Pb₄SSeTe₂ (space group C2/m); HSE06; computed smallest direct gap: 1.031 eV